First-principles data

Within B3LYP-D4/C-PCM, HF attack in aqueous solution that breaks the Si–Si bond of SiH(OH)-Si on a (100)-type edge of a ten-atom silicon cage passivated with hydrogen (microsolvated by 3 extra waters, 1 mol/L etchant, associative route) (remark: this method missed its lab check) is found to have a ΔG at 25 °C from the lower to the upper of the two points defining the ωB97M-V barrier of 90.3 kJ/mol.

Within ωB97M-V//ωB97X-D3(BJ), the Te(CF₃)⁻ + CF₃ dissociation channel of gas-phase Te(CF₃)₂⁻ (remark: not checked against measurements) is found to have a dissociation energy (T = 0 K) of 0.79 eV.

wurtzite-type ZnO with lithium substituted on 25% and boron on 25% of the cation sites (unstressed single-domain crystal, disorder represented by a single Zn₂₄Li₁₂B₁₂O₄₈ quasirandom cell) was studied in DFT (PBEsol) (remark: not checked against measurements), where its C11 equals 147 GPa, its C12 equals 70 GPa, its C13 equals 55 GPa, its C33 equals 115 GPa and its C44 equals 39 GPa.

Within PBEsol + Landauer transport, H segregated to the Σ75 (3 -4 0)/(2 -11 10) asymmetric grain boundary (52.2°) in fcc Cu (lowest-energy configuration from the search, coverage 2.09 nm⁻²) (remark: the same calculation in r2SCAN missed its lab check on pure metals' clean boundaries; the solute changed the boundary's structure; may depend on the cell's size; may not be converged) is found to have a ΔRA relative to the clean boundary of 0.021 fΩ m², a resistance–area product (RA) of 0.216 fΩ m², a mean electron reflectance of 20.1 % and an areal Landauer conductance of 0.9334 ×10¹⁵ S/m².

A molybdenum-on-strontium substitution (Mo_Sr) in cubic SrTiO₃ was studied in r²SCAN with HSE06 band edges (remark: less sure for a partly filled d or f shell; a charge may not be stable; the host's gap is unsure), where its transition level ε(+3/+4) measured from the VBM equals 2.13 eV, its transition level ε(+3/+4) measured down from the CBM equals 1.20 eV, its transition level ε(+2/+3) measured from the VBM equals 2.23 eV and its transition level ε(+2/+3) measured down from the CBM equals 1.10 eV.

the reaction SiBr3Cl* → SiBr2Cl* + Br* on Si-terminated C49-TiSi2(021) (axes a < c < b) was studied in harmonic transition-state theory on RPBE//rev-vdW-DF2 (remark: DFT didn't follow the whole path; the reactant is unbound in this method, so this means little), where its log₁₀ of the forward rate constant kf (s⁻¹) at 200 °C equals 3.3, its log₁₀ of the forward rate constant kf (s⁻¹) at 300 °C equals 4.9 and its log₁₀ of the forward rate constant kf (s⁻¹) at 400 °C equals 6.1.

The reaction Be (adatom) + Ga (top layer) → Be (top layer) + Ga (adatom) (an adatom's exchange into the top layer) on clean GaAs(110) surface (periodic surface cell, 1.35 nm²) was studied in RPBE//r²SCAN+rVV10 (remark: not checked against measurements), where its forward activation energy equals 0.20 eV and its reverse activation energy equals 1.12 eV.

one H sitting in an O vacancy of amorphous In-Zn oxide having In:Zn = 1:5 was studied in HISS (remark: a learned potential made the glass; not checked against measurements), where its spread (1σ) over sites in the reaction energy per H of H₂ gas filling the vacancy, with charge 0 empty and +1 filled and the Fermi energy at the CBM equals 0.40 eV and its spread (1σ) over sites in the reaction energy per H of H₂ gas filling the vacancy, with charge +2 empty and +1 filled and the Fermi energy at the CBM equals 0.47 eV.

Os₄Al₁₃ in C2/m (r2SCAN-optimized geometry with lattice parameters b < c < a) was studied in LAK + Boltzmann transport with a constant mean free path (remark: not checked against measurements), where its three-axis-averaged transverse orbital Δρ/ρ(0) at Bℓ = 100 T nm (ℓ the mean free path) equals 2.0 %, its three-axis-averaged transverse orbital Δρ/ρ(0) at Bℓ = 1000 T nm (ℓ the mean free path) equals 49 %, its longitudinal orbital MR (three-axis average, field × mean free path = 100 T nm) equals 0.94 % and its longitudinal orbital MR (three-axis average, field × mean free path = 1000 T nm) equals 20 %.

a single zirconium atom adsorbed on the Al/Zr-terminated (001) face of ZrAl in the CrB structure (ideal bulk-truncated surface) was studied in DFT (PBEsol) (remark: not checked against measurements; its lowest form is Zr on Al's site plus Al adatom; this ideal face wouldn't be stable in equilibrium), where its effective formation energy with chemical potentials set by the stoichiometric bulk crystal at 300 °C equals -0.04 eV.

the reaction Al(N(CH3)2)2Br* → Al(N(CH3)2)Br* + N(CH3)2* on Al/Sc-terminated Al3Sc(111) was studied in optB88-vdW//rev-vdW-DF2 (remark: this method puts whole depositions too far uphill), where its ΔE_rxn (species adsorbed separately) equals 0.18 eV.

Within HISS + transition-state theory with r²SCAN prefactors, oxygen vacancy in low-density amorphous InGaZnO₄ (5.53 g/cm³) (model 2 (168 atoms/cell)) (remark: a learned potential made the glass; not checked against measurements) is found to have a log10 D (cm²/s) at 100 °C, q = +2 of -24.3, a log10 D (cm²/s) at 200 °C, q = +2 of -19.2, a log10 D (cm²/s) at 300 °C, q = +2 of -15.8 and a log10 D (cm²/s) at 400 °C, q = +2 of -13.4.